Simulation summary

formula & symmetry & functional & bulk elastic modulus [GPa] \\
\hline
Sn$_3$P$_4$ & P$\bar{4}$3m & PBEsol & 43 \\
CoCsS$_2$ & Immm & PBEsol & 23 \\
Pt2CuGa & Cmmm & PBEsol & 218 \\
AuNb$_3$N & Pm$\bar{3}$m & MACE-MPA-0 (machine-learned potential) & 268 \\
Pb$_4$NiIr & P4/mmm & PBEsol & 84 \\
AlTiC$_2$ & P4/mmm & PBEsol & 226 \\
ordered Hg$_{0.8}$Cd$_{0.2}$Te & I$\bar{4}$m2 & PBEsol & 42 \\
Hg3ZnSeSTe2 & Amm2 & PBEsol & 50 \\
MgSb$_2$F$_8$ & C2/m & rVV10 & 50 \\
AlRh$_2$Nb & P4/mmm & PBEsol & 229 \\
Cu$_2$Ca$_2$SiGe & P$\bar{6}$m2 & PBEsol & 62 \\
ZrTiN & Cmmm & HISS & 215 \\
SbScS2Te & Cm & SevenNet-l3i5+D3(BJ) (machine-learned potential) & 40 \\
GaRhTiMg & F$\bar{4}$3m & PET-OMat-S+D3(BJ) (machine-learned potential) & 141 \\
AlGa$_2$In$_2$As$_3$P$_2$ & Cm & PBEsol & 69 \\
Sn$_2$Pb$_3$MgS$_6$ & P3m1 & PBEsol & 63 \\